DFT results

1. zinc-blende SiC, platinum dopant on a silicon site: DD-RSH-CAM distance between Pt and its nearest neighbor C in the +2 charge state 1.99 angstrom, Pt off-site displacement, q = +2 0.01 angstrom, distance between Pt and its nearest neighbor C in the +1 charge state 2.01 angstrom, Pt off-site displacement, q = +1 0.01 angstrom, distance between Pt and its nearest neighbor C in the 0 charge state 2.03 angstrom, Pt off-site displacement, q = 0 0.01 angstrom